Computed values

1. bare tungsten(110), (cyclopentadienyl)tris(dimethylamido)zirconium adsorbed on a full inhibitor layer of (dimethylamino)trimethylsilane (bound by SiMe3(NMe2) → SiC5H14N* + ½ H2; 2.0 per nm²), 1.48 nm² of surface per supercell: transition-state theory on optB88-vdW//r2SCAN+rVV10 (remark: not checked against measurements; with estimated vibrations) Arrhenius parameter E_a of molecular desorption at 250 °C 0.88 eV, decadic logarithm of the molecular desorption rate constant in s⁻¹ at 150 °C 8.5, decadic logarithm of the molecular desorption rate constant in s⁻¹ at 250 °C 10.5, decadic logarithm of the molecular desorption rate constant in s⁻¹ at 350 °C 11.9
2. amorphous HfO2 with 6.7 OH per nm², H2O adsorbed on a full inhibitor layer of acetic acid (bound by AcOH + OH* → C2H3O2* + H2O; 6.7 per nm²), 1.19 nm² cell: transition-state theory on ωB97M-V//r2SCAN+rVV10 (remark: r2SCAN+rVV10 missed its lab check on layers' densities and losses; one patch of a glass that a learned potential made) Arrhenius parameter E_a of molecular desorption at 250 °C 0.48 eV, decadic logarithm of the molecular desorption rate constant in s⁻¹ at 150 °C 10.2, decadic logarithm of the molecular desorption rate constant in s⁻¹ at 250 °C 11.3, decadic logarithm of the molecular desorption rate constant in s⁻¹ at 350 °C 12.0, decadic logarithm of the molecular desorption rate constant in s⁻¹ at 450 °C 12.5
3. bare copper(111), bis(acetylacetonato)dicarbonylruthenium adsorbed, 1.48 nm² of surface per supercell: transition-state theory on rev-vdW-DF2//r2SCAN+rVV10 (remark: this method missed its lab check on desorption; the adsorbed molecule has a nearly broken bond) Arrhenius parameter E_a of molecular desorption at 250 °C 1.10 eV, decadic logarithm of the molecular desorption rate constant in s⁻¹ at 150 °C 5.4, decadic logarithm of the molecular desorption rate constant in s⁻¹ at 250 °C 7.9, decadic logarithm of the molecular desorption rate constant in s⁻¹ at 350 °C 9.6, decadic logarithm of the molecular desorption rate constant in s⁻¹ at 450 °C 10.8
4. TiN(100) (clean surface), Mo(CO)6 adsorbed on a full inhibitor layer of trimethoxy(propyl)silane (bound by Si(nPr)(OMe)3 → SiC5H13O2* + CH3O*; 1.7 per nm²), less one molecule per cell,, 1.78 nm² of surface per supercell: transition-state theory on optB88-vdW//r2SCAN+rVV10 (remark: not checked against measurements; the adsorbed precursor has a lower state, perhaps behind a barrier; with estimated vibrations) Arrhenius parameter E_a of molecular desorption at 250 °C 1.16 eV, decadic logarithm of the molecular desorption rate constant in s⁻¹ at 150 °C 5.1, decadic logarithm of the molecular desorption rate constant in s⁻¹ at 250 °C 7.8, decadic logarithm of the molecular desorption rate constant in s⁻¹ at 350 °C 9.5
5. (0001)-oriented AlN (uppermost Al sites ¾ NH2, ¼ NH3) with N-bound MoO2Br left by HBr elimination between MoO2Br2 and a surface N-H group, H2 adsorbed, 1.00 nm² of surface per supercell: transition-state theory on optB88-vdW//r2SCAN+rVV10 (remark: not checked against measurements; the polar slab has an unscreened field; the precursor's own reaction is doubtful) Arrhenius parameter E_a of molecular desorption at 250 °C 0.02 eV, decadic logarithm of the molecular desorption rate constant in s⁻¹ at 150 °C 12.4, decadic logarithm of the molecular desorption rate constant in s⁻¹ at 250 °C 12.5, decadic logarithm of the molecular desorption rate constant in s⁻¹ at 350 °C 12.5, decadic logarithm of the molecular desorption rate constant in s⁻¹ at 450 °C 12.5
6. bare ruthenium(0001), tetrakis(dimethylamido)hafnium adsorbed on a full inhibitor layer of (diethylamino)trimethylsilane (bound by SiMe3(NEt2) → SiC7H18N* + ½ H2; 1.9 per nm²), less one molecule per cell,, 1.57 nm² of surface per supercell: transition-state theory on rev-vdW-DF2//r2SCAN+rVV10 (remark: not checked against measurements; the inhibitors move aside, over an unknown barrier; with estimated vibrations) Arrhenius parameter E_a of molecular desorption at 250 °C 2.89 eV, decadic logarithm of the molecular desorption rate constant in s⁻¹ at 150 °C -10.9, decadic logarithm of the molecular desorption rate constant in s⁻¹ at 250 °C -4.3, decadic logarithm of the molecular desorption rate constant in s⁻¹ at 350 °C 0.1
7. hydroxylated rutile SnO2(110), with 4.7 terminal OH and 4.7 bridging OH per nm², MoF6 adsorbed, 1.29 nm² cell: transition-state theory on HSE06-D3(BJ)//r2SCAN+rVV10 (remark: not checked against measurements; includes a surface proton's move; sensitive to the slab's thickness) Arrhenius parameter E_a of molecular desorption at 250 °C 1.22 eV, decadic logarithm of the molecular desorption rate constant in s⁻¹ at 150 °C 2.9, decadic logarithm of the molecular desorption rate constant in s⁻¹ at 250 °C 5.7, decadic logarithm of the molecular desorption rate constant in s⁻¹ at 350 °C 7.6, decadic logarithm of the molecular desorption rate constant in s⁻¹ at 450 °C 8.9
8. amorphous WO3 slab with a surface OH density of 4.1 per nm², modeling the native oxide on tungsten, HfCl4 adsorbed on a full inhibitor layer of butylphosphonic acid (bound by BuPO3H2 + OH* → PC4H10O3* + H2O; 1.4 per nm²), 1.46 nm² of surface per supercell: transition-state theory on HSE06-D3(BJ)//r2SCAN+rVV10 (remark: not checked against measurements; one patch of a glass that a learned potential made; the adsorbed precursor has a lower state, perhaps behind a barrier; with estimated vibrations) Arrhenius parameter E_a of molecular desorption at 250 °C 1.22 eV, decadic logarithm of the molecular desorption rate constant in s⁻¹ at 150 °C 2.8, decadic logarithm of the molecular desorption rate constant in s⁻¹ at 250 °C 5.6, decadic logarithm of the molecular desorption rate constant in s⁻¹ at 350 °C 7.5
9. amorphous RuO2 film on Ru(0001) bearing 3.8 OH/nm² (model of the native oxide on Ru), HfCl4 adsorbed on a full inhibitor layer of 3-hexyne (bound by hexyne → C6H10*; 0.6 per nm²), 1.57 nm² of surface per supercell: transition-state theory on rev-vdW-DF2//r2SCAN+rVV10 (remark: not checked against measurements; its electronic state is in doubt; one patch of a glass that a learned potential made; with estimated vibrations) Arrhenius parameter E_a of molecular desorption at 250 °C 2.04 eV, decadic logarithm of the molecular desorption rate constant in s⁻¹ at 150 °C -5.6, decadic logarithm of the molecular desorption rate constant in s⁻¹ at 250 °C -1.0, decadic logarithm of the molecular desorption rate constant in s⁻¹ at 350 °C 2.2
10. bare CoSi2(111), ending in a Si-Co-Si trilayer, MoCl5 adsorbed on a full inhibitor layer of butanethiol (bound by BuSH → C4H9S* + H*; 3.6 per nm²), 1.10 nm² cell: transition-state theory on r2SCAN+rVV10 (remark: not checked against measurements; each molecule is taken to wait as the bound ion; the adsorbed precursor is ionized, so this holds only at about one per cell; with estimated vibrations) Arrhenius parameter E_a of molecular desorption at 400 °C 1.65 eV, log10 of the desorption prefactor of the molecularly adsorbed species in s⁻¹ at 400 °C 16.8, decadic logarithm of the molecular desorption rate constant in s⁻¹ at 250 °C 0.9, decadic logarithm of the molecular desorption rate constant in s⁻¹ at 400 °C 4.5, decadic logarithm of the molecular desorption rate constant in s⁻¹ at 550 °C 6.7
11. dried non-crystalline SiO2 featuring exposed, strained Si sites and free OH groups at an areal density of 1.4 nm⁻², tetrakis(dimethylamido)hafnium adsorbed on a full inhibitor layer of aniline (bound by aniline → C6H6N* + H*; 1.4 per nm²), 1.45 nm² of surface per supercell: transition-state theory on r2SCAN+rVV10 (remark: not checked against measurements; one patch of a glass that a learned potential made; the slab has a lower form; with estimated vibrations) Arrhenius parameter E_a of molecular desorption at 250 °C 1.77 eV, decadic logarithm of the molecular desorption rate constant in s⁻¹ at 150 °C 1.2, decadic logarithm of the molecular desorption rate constant in s⁻¹ at 250 °C 5.2, decadic logarithm of the molecular desorption rate constant in s⁻¹ at 350 °C 7.9
12. Cl/Si(100)-(2×1) at one Cl per dimer atom, bis(cyclopentadienyl)ruthenium adsorbed, 1.18 nm² of surface per supercell: transition-state theory on HSE06-D3(BJ)//r2SCAN+rVV10 (remark: not checked against measurements) Arrhenius parameter E_a of molecular desorption at 250 °C 0.46 eV, decadic logarithm of the molecular desorption rate constant in s⁻¹ at 150 °C 11.0, decadic logarithm of the molecular desorption rate constant in s⁻¹ at 250 °C 12.1, decadic logarithm of the molecular desorption rate constant in s⁻¹ at 350 °C 12.7
13. amorphous Si3N4, surface groups: 4.3 NH2/nm² + 4.3 NH/nm², bis(ethylcyclopentadienyl)ruthenium adsorbed on a full inhibitor layer of (3-aminopropyl)triethoxysilane (bound by APTES → SiC9H22NO3* + H*; 1.7 per nm²), less one molecule per cell,, 1.16 nm² of surface per supercell: transition-state theory on ωB97M-V//r2SCAN+rVV10 (remark: not checked against measurements; one patch of a glass that a learned potential made; the slab has a lower form; with estimated vibrations) Arrhenius parameter E_a of molecular desorption at 250 °C 1.27 eV, decadic logarithm of the molecular desorption rate constant in s⁻¹ at 150 °C 3.1, decadic logarithm of the molecular desorption rate constant in s⁻¹ at 250 °C 6.0, decadic logarithm of the molecular desorption rate constant in s⁻¹ at 350 °C 7.9
14. a-Al2O3 slab with 7.2 surface OH per nm², MoO2Cl2 adsorbed on a full inhibitor layer of (dimethylamino)dimethyl(3,3,3-trifluoropropyl)silane (bound by SiMe2(C2H4CF3)(NMe2) + H* → SiC5H10F3* + C2H7N; 1.8 per nm²), less one molecule per cell,, 1.11 nm² of surface per supercell: transition-state theory on ωB97M-V//r2SCAN+rVV10 (remark: not checked against measurements; one patch of a glass that a learned potential made; the slab has a lower form; with estimated vibrations) Arrhenius parameter E_a of molecular desorption at 400 °C 1.45 eV, decadic logarithm of the molecular desorption rate constant in s⁻¹ at 250 °C 3.8, decadic logarithm of the molecular desorption rate constant in s⁻¹ at 400 °C 6.9, decadic logarithm of the molecular desorption rate constant in s⁻¹ at 550 °C 8.9
15. NiAl(110) (clean surface), butanethiol adsorbed, 0.92 nm² of surface per supercell: transition-state theory on optB88-vdW//r2SCAN+rVV10 (remark: not checked against measurements) Arrhenius parameter E_a of molecular desorption at 250 °C 0.76 eV, decadic logarithm of the molecular desorption rate constant in s⁻¹ at 150 °C 8.6, decadic logarithm of the molecular desorption rate constant in s⁻¹ at 250 °C 10.3, decadic logarithm of the molecular desorption rate constant in s⁻¹ at 350 °C 11.5, decadic logarithm of the molecular desorption rate constant in s⁻¹ at 450 °C 12.3
16. bare rhodium(111), tetrakis(dimethylamido)hafnium adsorbed on a full inhibitor layer of aniline (bound by aniline → C6H6N* + ½ H2; 3.0 per nm²), 0.99 nm² of surface per supercell: transition-state theory on r2SCAN+rVV10 (remark: not checked against measurements; r2SCAN+rVV10's magnetism here may be an artefact; with estimated vibrations) Arrhenius parameter E_a of molecular desorption at 250 °C 1.00 eV, log10 of the desorption prefactor of the molecularly adsorbed species in s⁻¹ at 250 °C 19.1, decadic logarithm of the molecular desorption rate constant in s⁻¹ at 150 °C 7.1, decadic logarithm of the molecular desorption rate constant in s⁻¹ at 250 °C 9.4, decadic logarithm of the molecular desorption rate constant in s⁻¹ at 350 °C 11.0
17. wurtzite CoO(0001) with 5.7 bridging OH per nm² (a model of cobalt's native oxide), (cyclopentadienyl)tris(dimethylamido)hafnium adsorbed, 1.40 nm² cell: transition-state theory on HSE06-D3(BJ)//r2SCAN+rVV10 (remark: not checked against measurements; includes a rearrangement of the surface) Arrhenius parameter E_a of molecular desorption at 250 °C 1.58 eV, decadic logarithm of the molecular desorption rate constant in s⁻¹ at 150 °C 4.6, decadic logarithm of the molecular desorption rate constant in s⁻¹ at 250 °C 8.2, decadic logarithm of the molecular desorption rate constant in s⁻¹ at 350 °C 10.6, decadic logarithm of the molecular desorption rate constant in s⁻¹ at 450 °C 12.3
18. TiC(100) (clean surface), tricarbonyl(trimethylenemethane)ruthenium adsorbed, 1.21 nm² of surface per supercell: transition-state theory on rev-vdW-DF2//r2SCAN+rVV10 (remark: not checked against measurements; a lower, reacted state exists) Arrhenius parameter E_a of molecular desorption at 250 °C 1.38 eV, decadic logarithm of the molecular desorption rate constant in s⁻¹ at 150 °C 3.8, decadic logarithm of the molecular desorption rate constant in s⁻¹ at 250 °C 7.0, decadic logarithm of the molecular desorption rate constant in s⁻¹ at 350 °C 9.1, decadic logarithm of the molecular desorption rate constant in s⁻¹ at 450 °C 10.6
19. a-MoO3 with 4.1 OH/nm² (Mo native oxide model), tricarbonyl(trimethylenemethane)ruthenium adsorbed on a full inhibitor layer of butylphosphonic acid (bound by BuPO3H2 + OH* → PC4H10O3* + H2O; 3.4 per nm²), less one molecule per cell,, 1.46 nm² of surface per supercell: transition-state theory on optB88-vdW//r2SCAN+rVV10 (remark: not checked against measurements; a structure isn't fully relaxed; one patch of a glass that a learned potential made; the reference layer relaxed to a lower form; with estimated vibrations) Arrhenius parameter E_a of molecular desorption at 250 °C 0.76 eV, decadic logarithm of the molecular desorption rate constant in s⁻¹ at 150 °C 8.4, decadic logarithm of the molecular desorption rate constant in s⁻¹ at 250 °C 10.2, decadic logarithm of the molecular desorption rate constant in s⁻¹ at 350 °C 11.4
20. a-Ta2O5 slab with 4.7 surface OH per nm², MoCl5 adsorbed on a full inhibitor layer of trimethoxy(propyl)silane (bound by Si(nPr)(OMe)3 + H* → SiC5H13O2* + CH4O; 1.6 per nm²), less one molecule per cell,, 1.27 nm² of surface per supercell: transition-state theory on rev-vdW-DF2//r2SCAN+rVV10 (remark: not checked against measurements; one patch of a glass that a learned potential made; the slab has a lower form; with estimated vibrations) Arrhenius parameter E_a of molecular desorption at 400 °C 1.21 eV, decadic logarithm of the molecular desorption rate constant in s⁻¹ at 250 °C 6.0, decadic logarithm of the molecular desorption rate constant in s⁻¹ at 400 °C 8.6, decadic logarithm of the molecular desorption rate constant in s⁻¹ at 550 °C 10.3
21. hydroxylated monoclinic ZrO2(-111), with 4.5 bridging OH per nm², carrying the product of Ru(acac)2(CO)2 → Ru(acac)(CO)2* + acac*, H2 adsorbed, 1.33 nm² of surface per supercell: transition-state theory on optB88-vdW//r2SCAN+rVV10 (remark: not checked against measurements; the precursor's own reaction is doubtful) Arrhenius parameter E_a of molecular desorption at 250 °C 0.03 eV, decadic logarithm of the molecular desorption rate constant in s⁻¹ at 150 °C 12.4, decadic logarithm of the molecular desorption rate constant in s⁻¹ at 250 °C 12.4, decadic logarithm of the molecular desorption rate constant in s⁻¹ at 350 °C 12.5, decadic logarithm of the molecular desorption rate constant in s⁻¹ at 450 °C 12.5
22. bare molybdenum(110), MoCl5 adsorbed on a full inhibitor layer of phenylphosphonic acid (bound by PhPO3H2 → PC6H6O3* + ½ H2; 2.0 per nm²), 1.54 nm² of surface per supercell: transition-state theory on rev-vdW-DF2//r2SCAN+rVV10 (remark: not checked against measurements; each molecule is taken to wait as the bound ion; the adsorbed precursor is ionized, so this holds only at about one per cell; with estimated vibrations) Arrhenius parameter E_a of molecular desorption at 400 °C 2.16 eV, decadic logarithm of the molecular desorption rate constant in s⁻¹ at 250 °C -4.0, decadic logarithm of the molecular desorption rate constant in s⁻¹ at 400 °C 0.7, decadic logarithm of the molecular desorption rate constant in s⁻¹ at 550 °C 3.6
23. bare WC(0001), ending in W, tetrakis(ethylmethylamido)hafnium adsorbed, 0.88 nm² cell: transition-state theory on r2SCAN+rVV10 (remark: not checked against measurements; a lower, reacted state exists; crowded by its periodic images) Arrhenius parameter E_a of molecular desorption at 250 °C 3.96 eV, log10 of the desorption prefactor of the molecularly adsorbed species in s⁻¹ at 250 °C 24.3, decadic logarithm of the molecular desorption rate constant in s⁻¹ at 150 °C -23.0, decadic logarithm of the molecular desorption rate constant in s⁻¹ at 250 °C -13.9, decadic logarithm of the molecular desorption rate constant in s⁻¹ at 350 °C -7.8, decadic logarithm of the molecular desorption rate constant in s⁻¹ at 450 °C -3.4
24. clean C54-TiSi2(001), (1-ethyl-1,4-cyclohexadiene)(ethylbenzene)ruthenium adsorbed, 1.57 nm² of surface per supercell: transition-state theory on r2SCAN+rVV10 (remark: not checked against measurements; the adsorbed molecule has a nearly broken bond; the slab has a lower form) Arrhenius parameter E_a of molecular desorption at 250 °C 3.42 eV, log10 of the desorption prefactor of the molecularly adsorbed species in s⁻¹ at 250 °C 17.9, decadic logarithm of the molecular desorption rate constant in s⁻¹ at 150 °C -22.8, decadic logarithm of the molecular desorption rate constant in s⁻¹ at 250 °C -15.0, decadic logarithm of the molecular desorption rate constant in s⁻¹ at 350 °C -9.7, decadic logarithm of the molecular desorption rate constant in s⁻¹ at 450 °C -5.9